{"formula": "initially bare Si(100), with buckled dimers (p(2×2)), after adding 13.5 F per nm²", "case": "one impact of a neutral 25 eV Cl atom, incident along the normal, aimed at a point 0.1 Å from the highest Si atom, on a line that passes 1.30 Å from F 0.8 Å above the top and 1.50 Å from F 0.6 Å above the top, slab at 0 K", "xc": "RPBE on r2SCAN geometries", "remark": "not checked against measurements; one trajectory, not a mean", "permanent energy change from the Cl impact (relaxed slab with the Cl and any ejected species at rest, vs. untouched slab and free projectile) [eV]": 0.82}